Simulation summary

r²SCAN+rVV10 gives the band of the O-H stretch of weakly hydrogen-bonded OH bonded to Si (one mode per cell) at the reacting site after the step O-HfCl3* + Me2NNH2 → O-HfCl2(NHNMe2)* + HCl (earlier: HfCl4 binds at O-H and loses Cl as HCl) on α-cristobalite SiO$_2$(101) surface with 4.9 single silanol groups per nm² (cell covering 1.6 square nanometres) (remark: such values missed their lab check in r2SCAN+rVV10; the product may have lower forms) a harmonic normal-mode frequency of 3777 cm⁻¹ and a harmonic frequency with H replaced by D of 2753 cm⁻¹.